Calculated properties

Q: What does PBE give for HfNbO4 (space group I-4m2) (remark: doubtful: it includes the strain energy of another functional's geometry)?
A: The heat of formation is -2.9 eV atom⁻¹.